Computed values

amorphous SiO2 with 4.1 OH per nm², C atom (in C2H7O3Si; bonded to 3 H and O; one of 2 alike) of the adsorbed product of the step O-Si(OMe)3* + H2O → O-Si(OH)(OMe)2* + MeOH (earlier: Si(OMe)4 binds at O-H and loses OMe as MeOH), coverage 0.69 per nm²; HSE06 ΔSCF on r2SCAN+rVV10 geometries (remark: its lab check passed, but had no case like this; one small patch, and a learned potential made the glass; the surface is metastable, as it has a lower form; the product may have lower forms); C 1s binding energy (referenced to the vacuum level of the adsorbate-free surface, calibrated to one measured line): 292.20 eV